Simulation summary

We ran PBE+D3(BJ) on HfTa$_{2}$S$_{5}$Se [P3m1] (remark: doubtful) and found that its cell length c is 17.47 Å.
When LuGaAl$_{2}$O$_{6}$ [R3] (+1.2% biaxial strain in the (10-10) plane) is calculated with PBE, the cell length c is 13.95 Å, the ρ is 6.324 g cm⁻³, the mean NN distance is 1.934 Å, the minimum first-shell distance around Al is 1.870 Å, the distance from Al to its farthest first-shell neighbor is 2.052 Å and the strain component in the direction normal to (10$\bar{1}$0) is -0.862 %.
We ran PBE on KAg$_{2}$NbS$_{4}$ [I$\bar{4}$2m] (remark: doubtful) and found that its cell length c is 9.442 Å.
When FeNbSe$_{4}$ [P$\bar{6}$m2] (-0.75% uniaxial strain along [11-20]) is calculated with rev-vdW-DF2, the cell length c is 12.25 Å, the ρ is 6.367 g cm⁻³, the mean NN distance is 2.506 Å, the minimum first-shell distance around Fe is 2.421 Å, the distance from Fe to its farthest first-shell neighbor is 2.426 Å and the mean lateral strain ε$_{lat}$ is 0.184 %.
We ran PBE on β-Si3N4 [P63/m] (+3% uniaxial strain along [11-20]) and found that its cell length c is 2.918 Å, its ρ is 3.085 g cm⁻³, its mean NN distance is 1.750 Å, its minimum first-shell distance around Si is 1.745 Å, its distance from Si to its farthest first-shell neighbor is 1.767 Å and its mean lateral strain ε$_{lat}$ is -0.788 %. In experiments on unstrained Si3N4 (β, P63/m), a = 7.59, c = 2.92 Å (powder, X-ray and electron diffraction) and the density is 3.19 g/cm³ (x-ray diffraction).
When Si$_{2}$CGe [P$\bar{4}$m2] (-3% uniaxial strain along [100]) is calculated with PBE, the cell length c is 5.161 Å, the ρ is 3.851 g cm⁻³, the mean NN distance is 2.065 Å, the minimum first-shell distance around Si is 1.963 Å, the distance from Si to its farthest first-shell neighbor is 2.007 Å and the mean lateral strain ε$_{lat}$ is 1.179 %.
When Mg5Zn2O7 [R-3m] (-2.25% uniaxial strain along [11-20]) is calculated with PBEsol, the cell length c is 51.38 Å, the ρ is 4.627 g cm⁻³, the mean NN distance is 2.086 Å, the minimum first-shell distance around Mg is 2.077 Å, the distance from Mg to its farthest first-shell neighbor is 2.130 Å and the mean lateral strain ε$_{lat}$ is 0.532 %.
We ran PBE on Pt2Cu3 [R-3m] (+1% biaxial strain in the (11-20) plane) and found that its cell length c is 32.61 Å, its ρ is 13.96 g cm⁻³, its mean NN distance is 2.603 Å, its minimum first-shell distance around Cu is 2.556 Å and its distance from Cu to its farthest first-shell neighbor is 2.720 Å.
We ran r2SCAN+D3(BJ) on WHfSe$_{2}$Te$_{2}$ [P$\bar{6}$m2] (-1% uniaxial strain along [11-20]) and found that its cell length c is 13.73 Å, its ρ is 8.690 g cm⁻³, its mean NN distance is 2.701 Å, its minimum first-shell distance around Se is 2.581 Å, its distance from Se to its farthest first-shell neighbor is 2.594 Å and its mean lateral strain ε$_{lat}$ is 0.282 %.